Calculations on chromium diffusion by exchange with a vacancy in Re (rhenium) in P63/mmc (substitutional on the Re site, paired with V_Re) with PBEsol on r²SCAN geometries yield a Cr magnetic moment in the lowest-energy configuration of 0 μB.